DFT results

- Ni(tmeda)Cl2 adsorbed on Ni/Si-terminated NiSi(111), tmeda: tetramethylethylenediamine: rev-vdW-DF2 (remark: this method missed its lab check) E$_{ad}$ (negative = bound) -2.21 eV, formation energy referenced to solid Ni and gas-phase CH$_4$, NH$_3$, HCl and H$_2$ 2.89 eV
- CO2 adsorbed on bare Si(100), with buckled dimers (p(2×2)), coverage 0.85 per nm², intact: HSE06-D3//r2SCAN+rVV10 (remark: the same calculation in r2SCAN+rVV10 missed its lab check) energy of adsorption, negative when adsorption is favorable -1.10 eV
- benzotriazole adsorbed on amorphous SiO2 with 4.1 F per nm², coverage 0.69 per nm², intact: r2SCAN+rVV10 (remark: not checked against measurements; one small patch, and a learned potential made the glass; the surface is metastable, as it has a lower form) energy of adsorption, negative when adsorption is favorable -0.84 eV
- SiMe3(NHSiMe3) adsorbed on amorphous HfO2 with 6.7 OH per nm², coverage 0.84 per nm², intact: r2SCAN+rVV10 (remark: not checked against measurements; one small patch, and a learned potential made the glass) energy of adsorption, negative when adsorption is favorable -1.11 eV
- Pt(MeCp)Me3 adsorbed on bare bixbyite In2O3(111), coverage 0.56 per nm², intact: r2SCAN+rVV10 in VASP (remark: not checked against measurements) energy of adsorption, negative when adsorption is favorable -1.30 eV
- Ta(N(CH$_3$)$_2$)5 adsorbed on the Si-terminated TaSi$_2$(10$\bar{1}$2) surface: rev-vdW-DF2 (remark: this method missed its lab check) E$_{ad}$ (negative = bound) -0.98 eV, ΔE$_{form}$ (ref. Ta(s), CH$_4$(g), NH$_3$(g), H$_2$(g)) 7.53 eV
- N2 adsorbed on bare W(110), coverage 0.88 per nm², intact: RPBE (remark: the same calculation in r2SCAN+rVV10 missed its lab check) energy of adsorption, negative when adsorption is favorable -0.99 eV
- BF3 adsorbed on bare Cu2O(111), coverage 0.81 per nm², intact: HSE06-D3//r2SCAN+rVV10 (remark: not checked against measurements) energy of adsorption, negative when adsorption is favorable -1.42 eV
- EtOH adsorbed on bare GaAs(110), coverage 0.74 per nm², intact: ωB97M-V//r2SCAN+rVV10 (remark: the same calculation in r2SCAN+rVV10 missed its lab check) energy of adsorption, negative when adsorption is favorable -1.11 eV
- TiBr4 adsorbed on amorphous Al2O3 with 7.2 OH per nm², coverage 0.90 per nm², intact: RPBE-D3//r2SCAN+rVV10 (remark: not checked against measurements; partly dissociated, with a bond stretched by over 18%; one small patch, and a learned potential made the glass; the surface is metastable, as it has a lower form; a bond of the surface opens) energy of adsorption, negative when adsorption is favorable -1.33 eV
- CH$_4$ adsorbed on the amorphous InGaZnO$_4$ surface carrying 6.9 OH per square nanometre, coverage 0.86 per nm², intact: rev-vdW-DF2//r2SCAN+rVV10 (remark: not checked against measurements; one small patch, and a learned potential made the glass; the surface is metastable, as it has a lower form) energy of adsorption, negative when adsorption is favorable -0.23 eV
- SiMe3(NEt2) adsorbed on bare Co(0001), coverage 0.68 per nm², intact: r2SCAN+rVV10 (remark: this method missed its lab check; at best metastable, as a reacted form is lower in r2SCAN+rVV10) energy of adsorption, negative when adsorption is favorable -1.01 eV